Calculated properties

formula, space group, case, experiment, method, remark, result
Sr3SeTeS, #12, -, -, GGA-PBEsol, doubtful: it relaxed to a cell whose proportions differ from the given one's by over 8%, effective mass of electrons 0.36 mₑ
Pb5S2Se3, #71, -, -, LDA, doubtful, hole conductivity effective mass (directional harmonic mean) 0.111 mₑ
PtNiCuAl3, #156, "neutral Cu on the Pt site (Cu_Pt), 36-atom supercell, referenced to the pure elements", -, r²SCAN, -, formation energy E_f 1.82 eV
Ta2NbWC2(11-20) slab, #156, 4.6 Å thick layer, -, r2SCAN+SOC, -, electron work function 3.66 eV
RuNi2Cu(11-20) slab, #187, 7.7 Å thick layer, -, HSE, -, calculated E_g 0.00 eV
In6PAs5, #146, "neutral O interstitial (O_i), simulation box of 24 atoms", -, HSE, -, calculated largest gap near E_F 0.655 eV; calculated energy gap between occupied and unoccupied states 0.655 eV
α-mercury(II) sulfide, -, "vanadium substituting for Hg, 1 of 12 replaced", undoped HgS (P3121): band gap 2.0 eV (red form), HSE, doubtful, calculated largest gap near E_F 1.503 eV
Ti3Rh, Cmcm, "(001) surface, 4.4 Å film", -, vdW-DF3-opt1, -, electron work function 4.18 eV